When Hᵢ diffusion in monoclinic HfO₂ (-1 charge state) is calculated with HSE06 (remark: The r2SCAN search in the smaller supercell gave a path whose top lies 0.5 eV above this path's highest saddle in that same cell; this method missed its lab check), the hopping barrier within the (1 0 0) plane is 1.62 eV.
We ran r2SCAN on K migration by the interstitial mechanism in HfSiO4 (I41/amd) (zircon-type, charge +1) and found that its migration barrier Em in the [0 0 1] direction is 0.05 eV and its upper bound to the energy barrier for migration in three dimensions is 2.17 eV.
When Bᵢ diffusion in wurtzite AlN (-1 charge state, unpaired electrons: 2) is calculated with HSE06 (remark: If the spin changes on the way, to 0 unpaired electrons, the barrier in r2SCAN could be as low as 0.70 eV; In HSE06 the form with 0 unpaired electrons is 0.08 eV lower, and its own barrier is 0.64 eV), the barrier to migration along the (0 0 1) plane is 2.00 eV.
We ran r2SCAN on Bᵢ diffusion in orthorhombic Si₂N₂O (+3 charge state) and found that its migration barrier Em in the [0 0 1] direction is 1.48 eV, its upper bound on the migration barrier in the (1 0 0) plane is 1.91 eV and its upper bound to the energy barrier for migration in three dimensions is 2.34 eV.
We ran HSE06 on O migration by the interstitial mechanism in MoS2 (P63/mmc) (bulk 2H, charge 0) and found that its barrier to migration along the (0 0 1) plane is 1.86 eV.
When Geᵢ diffusion in anatase TiO₂ (+4 charge state) is calculated with RPA+ on HSE06's orbitals (remark: this method missed its lab check), the 3D migration barrier is 1.39 eV.
We ran RPA+ on HSE06's orbitals on Asᵢ diffusion in β-Si₃N₄ (+1 charge state) (remark: In this method r2SCAN's two structures are level within 0.03 eV, so they probably aren't its own minimum and saddle, and its own barrier may be higher; this method missed its lab check) and found that its activation energy for migration along [0 0 1] is 0.01 eV.
We ran RPA+ on HSE06's orbitals on Feᵢ diffusion in wurtzite ZnO (+3 charge state, unpaired electrons: 5) (remark: In r2SCAN a form with the displaced host atom further from the guest, or the host further rearranged, lies up to 0.3 eV below the lowest compact form; this method missed its lab check) and found that its hopping barrier within the (0 0 1) plane is 1.27 eV.
We ran RPA+ on r2SCAN's orbitals on Ga migration by the interstitial mechanism in Al2O3 (corundum, charge +3) (remark: this method missed its lab check) and found that its 3D migration barrier is 2.86 eV.
We ran HSE06 on Pᵢ diffusion in zinc-blende GaSb (+1 charge state) and found that its 3D migration barrier is 0.71 eV.
We ran r2SCAN on a learned potential's paths on Ga vacancy diffusion in Y₇Ga₂Te₂ (Imm2) (path: the easiest) and found that its migration energy is 2.96 eV.
When Li migration by the interstitial mechanism in SrTiO3 (tetragonal, charge +1) is calculated with CCSD(T) embedded in RPA+ (remark: this method missed its lab check), the 3D migration barrier is 0.80 eV.